| formula | symmetry | method | remark | energy of formation [eV per atom] | lab value |
|---|---|---|---|---|---|
| Cs3Ag3P2 | R-3m | SevenNet-0 (machine-learned potential) | - | -0.32 | - |
| Ba2AuCuAs2 | P-6m2 | OFR2 | doubtful: it includes the strain energy of another functional's geometry | -0.92 | - |
| CdRhCl6 | R-3 | r2SCAN | - | -0.84 | - |
| SrZnC2O6 | R-3 | r2SCAN | - | -2.02 | - |
| Ti4Cu3 | I4/mmm | MACE-MPA-0 (machine-learned potential) | - | -0.12 | - |
| Sb4S3 | R-3m | r²SCAN+rVV10 | - | -0.19 | - |
| LuBiO4 | I41/a | PBEsol | - | -2.05 | - |
| orthorhombic PdSi | - | optB88-vdW | - | -0.42 | formation enthalpy = -54 kJ/mol |
| WMg6 | Fm-3m | r2SCAN | - | 0.36 | - |
| double perovskite Ba2LuBiO6 | - | PBEsol+D3(BJ) | - | -2.66 | - |
| YCuS2 | C2/m | r2SCAN | - | -1.63 | - |
| Co6CdCu2Si3 | Cmmm | PBEsol | - | -0.27 | - |
| Ta2Pt2S6TeSe | Cm | TM | doubtful: it includes the strain energy of another functional's geometry | -0.60 | - |
| BaPbMnZn2As2O2 | I4mm | MS-PBEl | doubtful: it includes the strain energy of another functional's geometry | -0.95 | - |
| PtO2F | C2221 | RPA@r²SCAN | doubtful: it includes the strain energy of another functional's geometry | -0.21 | - |
| Zr2Fe2In | P4/mbm | PBEsol | - | -0.23 | - |